Calculated properties

one Mg atom on free-standing monolayer 1H-WSe2 with two neighbouring empty Se columns | HSE06+rVV10 on r2SCAN+rVV10 geometries (remark: not checked against measurements; a trap on the path costs more to leave; leaving the opening costs more) | through-sheet diffusion barrier from where the atom lands: 1.82 eV